DFT results

compound, case, functional, Hirshfeld charge q(W) [e], minimum Hirshfeld charge on a single Cl atom [e], most positive Cl net atomic charge by Hirshfeld partitioning [e], Hirshfeld group charge of tetrahydrofuran [e]
gaseous WCl5(thf)⁺, "singlet, cation of: pentachloro(tetrahydrofuran)tungsten", ωB97X-D3(BJ), 0.63, -0.01, 0.07, 0.38